First-principles data

Calculations on an ordered monolayer of the thiol C6H6S (R-SH → RS* + H*, R = phenyl, H* on a surface anion) on bare AlN(10$\bar{1}$0) surface (coverage 2.59 molecules nm⁻², 2 per surface cell) with rev-vdW-DF2 yield a mean number of bonds to the surface of 1.5 per molecule, a bond length from the molecule's C to the surface's Al of 2.28 Å and a mean bond length from the molecule's S to the surface's Al of 2.33 Å.
Calculations on an ordered monolayer of the phosphonic acid C6H2F5O3P (R-PO(OH)2 → RPO3H* + ½ H2, R = pentafluorophenyl) on (111) face of bare aluminum (coverage 3.63 molecules nm⁻², 2 per surface cell) with rev-vdW-DF2 yield a mean number of bonds to the surface of 2 per molecule and a mean bond length from the molecule's O to the surface's Al of 1.94 Å.
With rev-vdW-DF2, we obtain for an ordered monolayer of the sulfonic acid C6H6O3S (R-SO3H → RSO3* + ½ H2, R = phenyl) on (111) face of bare rhodium (coverage 4.6 molecules nm⁻², 2 per surface cell) a mean number of bonds to the surface of 3 per molecule and a mean bond length from the molecule's O to the surface's Rh of 2.20 Å.
Calculations on an ordered monolayer of the phosphonic acid C2H7O3P (R-PO(OH)2 → RPO3H* + ½ H2, R = ethyl) on (111) face of bare silver (coverage 3.47 molecules nm⁻², 1 per surface cell) with rev-vdW-DF2 yield a mean number of bonds to the surface of 3 per molecule and a mean bond length from the molecule's O to the surface's Ag of 2.39 Å.
With rev-vdW-DF2, we obtain for an ordered monolayer of the amine C6H7N (R-NH2 → RNH2*, R = phenyl) on clean (001) surface of monoclinic ZrO$_2$ (coverage 2.48 molecules nm⁻², 2 per surface cell) (remark: includes a rearrangement of the surface) a mean number of bonds to the surface of 1.5 per molecule, a mean bond length from the molecule's N to the surface's Zr of 2.39 Å and a bond length from the molecule's C to the surface's Zr of 2.97 Å.
Calculations on an ordered monolayer of the thiol C6HF5S (R-SH → RS* + H*, R = pentafluorophenyl, H* on a surface anion) on bare rutile TiO2(110) (2.09 molecules per nm², 2 per cell) with rev-vdW-DF2 (remark: sensitive to the slab's thickness) yield a mean number of bonds to the surface of 1.5 per molecule, a mean bond length from the molecule's S to the surface's Ti of 2.42 Å and a bond length from the molecule's F to the surface's Ti of 2.45 Å.
Calculations on an ordered monolayer of the thiol C7H8S (R-SH → RS* + H*, R = benzyl, H* on a surface anion) on clean α-Al$_2$O$_3$(0001) surface (coverage 2.56 molecules nm⁻², 1 per surface cell) with rev-vdW-DF2 yield a mean number of bonds to the surface of 2 per molecule, a bond length from the molecule's S to the surface's Al of 2.26 Å and a bond length from the molecule's C to the surface's Al of 2.29 Å.
Calculations on an ordered monolayer of the amine C6H7N (R-NH2 → RNH2*, R = phenyl) on bare tetragonal SrTiO3(001), SrO-ended (coverage 4.95 molecules nm⁻², 3 per surface cell) with rev-vdW-DF2 (remark: protons moved, so the layer isn't quite the equation's product) yield a mean number of bonds to the surface of 1 per molecule and a mean bond length from the molecule's N to the surface's Sr of 2.77 Å.
With rev-vdW-DF2, we obtain for an ordered monolayer of the thiol C6H6S (R-SH → RS* + H*, R = phenyl, H* on a surface anion) on pristine (110) surface of rutile SnO$_2$ (coverage 4.66 molecules nm⁻², 2 per surface cell) (remark: sensitive to the slab's thickness) a mean number of bonds to the surface of 1 per molecule and a mean bond length from the molecule's S to the surface's Sn of 2.60 Å.
With rev-vdW-DF2, we obtain for an ordered monolayer of the phosphonic acid C7H9O3P (R-PO(OH)2 → RPO3H* + ½ H2, R = benzyl) on bare Au(111) (4.58 molecules per nm², 2 per cell) (remark: without the herringbone reconstruction) a mean number of bonds to the surface of 2 per molecule and a mean bond length from the molecule's O to the surface's Au of 2.29 Å.
With rev-vdW-DF2, we obtain for an ordered monolayer of the amine C6H7N (R-NH2 → RNH2*, R = phenyl) on bare Ni(111) (3.85 molecules per nm², 2 per cell) a mean number of bonds to the surface of 1 per molecule and a mean bond length from the molecule's N to the surface's Ni of 2.06 Å.